orthorhombic Ta2O5 in Pmmn, +1.6% biaxial strain in the (100) plane; PET-OMAD-S (machine-learned potential) (remark: doubtful); total energy per atom referenced to zero strain: 8.035 meV/atom; mean in-plane stress σ∥ (positive = tensile): 5.440 GPa
monoclinic HfZrZnN in C2/m; r2SCAN+SOC; N(E) within ~0.4 eV of EF: 0.381 states/eV per atom
triclinic TiNi2Al9 in P-1; PET-OMat-S (machine-learned potential); shear modulus (VRH average): 46.23 GPa; Young's modulus E in the Hill approximation: 120.7 GPa; maximum phonon frequency at Γ (simulation cell): 381.5 cm^-1; Poisson's ratio (Voigt–Reuss–Hill average): 0.305; speed of sound (longitudinal, polycrystalline): 6.579 km/s; vt (polycrystal): 3.482 km/s
tetragonal V4RhAu3 in I4/mmm, on the lattice of Ta4RhAu3; WC; magnetization M: 0.00 Bohr magnetons per atom
rhombohedral CdZn4S2Te3 in R3m, +1.6% biaxial strain in the (10-10) plane; r2SCAN meta-GGA; volume per atom: 26.6 Å^3/atom
cubic YAl in Pm-3m; DFT-LDA; N(E) within ~0.2 eV of EF: 0.329 states/eV per atom; average Fermi velocity: 5.405 10⁵ m/s
rhombohedral RbOsF6 in R-3m; HSE06 hybrid DFT; mass density: 4.570 g/cc; mean nearest-neighbor separation: 2.024 Å; cell length a: 7.879 Å; unit cell dimension c: 7.901 Å
Mg3Zn3SSe2Te3 in Pm; r2SCAN+D4; average electronic part of the relative permittivity: 5.742; n∞ (orientational average): 2.396
tetragonal Rh4CuAl5 in P4/mmm; DFT-LDA; N(E) within ~0.2 eV of EF: 0.245 states/eV per atom
trigonal Mg2YLu2In in P3m1; r2SCAN meta-GGA; mass density: 6.489 g/cc; mean nearest-neighbor separation: 3.143 Å; cell length a: 5.254 Å; unit cell dimension c: 6.448 Å; mean bond length at the Y site for 8-fold coordination: 3.230 Å; mean bond length at the Lu site for 8-fold coordination: 3.215 Å
cubic Y3InO in Pm-3m; DFT-LDA; volume per atom: 20.2 Å^3/atom
Cu2TeCl6 in R-3; PET-MAD-S 1.6+D3(BJ) (machine-learned potential); enthalpy of formation: -0.67 eV/atom